DFT (PBEsol) run on α-cristobalite SiO2(101) with 4.9 single silanols per nm², band of the symmetric C-H stretch of CH3 bonded to In (2 modes per cell) at the reacting site after the step O-H* + InMe3 → O-InMe2* + CH4, 1.6 nm² cell (remark: such values missed their lab check in r2SCAN+rVV10; the product may have lower forms) finished: intensity-weighted centroid of the harmonic frequencies = 2973 cm^-1
DFT (PBEsol) run on clean Si(111)-2×2 with adatoms, band of the antisymmetric P-H stretch of PH2 bonded to Si (one mode per cell) at the reacting site after the step PH3(g) → PH2* + H* (at an adatom and the nearest rest atom (bare Si and bare Si)), 1.5 nm² cell (remark: the product may have lower forms) finished: harmonic frequency = 2286 cm^-1